First-principles data

PBE predicts that a neutral F interstitial in Zr3Si3N8 (R3) (28-atom cell, from the pure elements) (remark: doubtful: it includes the strain energy of another functional's geometry) has an energy of formation of -1.78 eV.

PBE+D3(BJ) predicts that a neutral vacant S site in ordered ZnS0.5Se0.5 (P-4m2, #115) (pure-element reservoirs, 32-atom supercell) (remark: doubtful: it includes the strain energy of another functional's geometry) has an energy of formation of 3.80 eV.

PBE gives a neutral vacant Al site in Al2YLaO6 (R32, #155) (pure-element reservoirs, 40-atom supercell) an energy of formation of 11.50 eV.

LDA gives a neutral vacant C site in ordered Sn0.75Si0.25C (P-43m, #215) (pure-element reservoirs, 32-atom supercell) (remark: doubtful: it includes the strain energy of another functional's geometry) an energy of formation of 1.56 eV.

PBE predicts that a neutral vacant Se site in 2H-tungsten(IV) selenide (Se-rich case, periodic cell with 24 atoms) (remark: doubtful: it includes the strain energy of another functional's geometry) has an energy of formation of 2.67 eV.

LDA predicts that a neutral P-on-B antisite in boron monophosphide (I-4m2, #119) (32-atom supercell at +1.5% equibiaxial strain parallel to (001), B-rich growth conditions) (remark: doubtful: it includes the strain energy of another functional's geometry) has an energy of formation of 3.81 eV.

r2SCAN predicts that a neutral vacant Ag site in silver pertechnetate (I4_1/a, #88) (pure-element reservoirs, 24-atom supercell) (remark: doubtful: it includes the strain energy of another functional's geometry) has an energy of formation of 1.73 eV.

BLYP predicts that a neutral Al interstitial in InAlN2 (P3m1) (36-atom cell, from the pure elements) (remark: doubtful: it includes the strain energy of another functional's geometry) has an energy of formation of 5.07 eV.

PET-MAD-S 1.6 (machine-learned potential) predicts that a neutral Sn-on-Au antisite (next to 9 Au and 3 Sn) in zeta′-SnAu5 (Au-rich case, periodic cell with 24 atoms) has an energy of formation of 0.31 eV.

PET-OMAD-S (machine-learned potential) gives a neutral vacant Se site (site 2 of 4) in Hf3SSe4Te (P3m1, #156) (pure-element reservoirs, 36-atom supercell) (remark: doubtful: it includes the strain energy of another functional's geometry) an energy of formation of 3.45 eV.

PET-MAD-S 1.6 (machine-learned potential) gives a neutral Pb vacancy in tetragonal PbTiO3 (P4mm) (30-atom cell, from the pure elements) an energy of formation of 4.49 eV.

LDA gives a neutral As-on-Ga antisite (next to 1 As and 3 Sb) in Ga3Al3AsSb5 (P1) (24-atom cell, from the pure elements) (remark: doubtful) an energy of formation of 1.37 eV.

PET-OMat-S (machine-learned potential) predicts that a neutral vacant Sn site in SnMg2SiN4 (I-4, #82) (pure-element reservoirs, 32-atom supercell) has an energy of formation of 7.06 eV.

PBEsol gives a neutral Nb-on-Ge antisite in niobium digermanide (P3_212, #153) (Ge-rich case, periodic cell with 27 atoms) an energy of formation of 2.57 eV.

PBE+D3(BJ) predicts that a neutral Si-on-Sn antisite (4-fold site) in Sn2GeSiO8 (I-4) (24-atom cell, from the pure elements) (remark: doubtful: it includes the strain energy of another functional's geometry) has an energy of formation of -0.86 eV.

PBEsol predicts that a neutral vacant Ti site in osbornite (titanium(III) nitride) (N-rich case, periodic cell with 32 atoms) (remark: doubtful) has an energy of formation of 0.02 eV.